First-principles data

## L12 TiIr3 (Pm-3m)
DFT-r2SCAN results
mean ε2 of the transitions between bands from 800 to 2500 nm: 32.0
mean absorption of a small sphere in water from 700 to 1350 nm: 4.5 μm² per μm³
mean absorption of a small sphere in water from 400 to 700 nm: 5.3 μm² per μm³

## Mg4HgS5 (R3m, rhombohedral)
DFT-HSE06 results
theoretical least direct gap: 2.28 eV
theoretical band gap with spin-orbit coupling: 2.27 eV
density: 3.26 g/cm³
energy above competing phases: 23 meV/atom

## KSbO3-type La3Ir3O11
r²SCAN, with independent particles results
film's extinction coefficient k at 248 nm: 0.65
film's refractive index n at 248 nm: 2.36

## vanadium dioxide(R)
Meep, on r²SCAN results
wire-grid extinction ratio at 365 nm: 15.3 dB
wire-grid transmittance at 365 nm: 74 %

## Ba2La2Se5 (Cmce, orthorhombic)
r²SCAN+rVV10 results
density: 5.79 g/cm³
energy above competing phases: 6 meV/atom
cohesive energy: 5.32 eV/atom

## TlHgO (C2/m), temperature: 300
Boltzmann equation in PET-OMat, on a structure that the potential relaxed and DFT didn't results
share of the lattice thermal conductivity that is tunnelling between modes at 300 K by the Boltzmann equation in a learned potential: 8.00 %
share of the heat-carrying phonons' scattering that is by four-phonon collisions at 300 K by the Boltzmann equation in a learned potential: 22.0 %
free path beyond which half of the heat is carried at 300 K by the Boltzmann equation in a learned potential: 7.9 nm
lattice thermal conductivity along a at 300 K by the Boltzmann equation in a learned potential: 1.69 W/(m K)
lattice thermal conductivity along b at 300 K by the Boltzmann equation in a learned potential: 0.88 W/(m K)
lattice thermal conductivity along c at 300 K by the Boltzmann equation in a learned potential: 0.92 W/(m K)

## (100) YAu8Al4 surface (I4/mmm, tetragonal)
DFT-r2SCAN results
surface energy: 0.98 J/m²

## Ti8N5 (P-4m2, tetragonal)
DFT-r2SCAN results
bulk modulus: 220 GPa

## (100) GaAl2N3 surface (Cmc2_1, orthorhombic)
DFT-r2SCAN results
surface energy: 2.25 J/m²

## Ac2MnO5 (Pnma)
DFT-r2SCAN results
density: 9.04 g/cm³
energy above competing phases: 7 meV/atom
cohesive energy: 6.19 eV/atom

## TiV2Cr (Immm), (112) surface
DFT-r2SCAN results
surface energy: 2.25 J/m²

## SrMg3SiN4 (I41/a)
Boltzmann equation in r²SCAN results
share of the lattice thermal conductivity that is tunnelling between modes at 300 K by the Boltzmann equation in r2SCAN: 23.76 %
ratio of the best direction's lattice thermal conductivity to the worst's at 300 K by the Boltzmann equation in r2SCAN: 1.00
lattice thermal conductivity in its worst direction at 300 K by the Boltzmann equation in r2SCAN: 3.53 W/(m K)
mean width of the phonons, as a share of their frequency, at 300 K by the Boltzmann equation in r2SCAN: 1.44 %
mean lattice thermal conductivity at 300 K by the Boltzmann equation in r2SCAN: 3.54 W/(m K)
mean lattice thermal conductivity in r2SCAN at 300 K in grains of 20 nm: 1.91 W/(m K)